First-principles data

Q: What does binary-encounter-Bethe (BEB) theory on G0W0 levels//ωB97X-D3(BJ) give for gaseous WCp(CO)(NO) (name: carbonyl(cyclopentadienyl)(nitrosyl)tungsten) (remark: not checked against measurements; a ground state's spin is unsure)?
A: The maximum total electron-impact ionization cross section is 24.8 Å² and the electron impact energy at maximum σ_ion is 75 eV.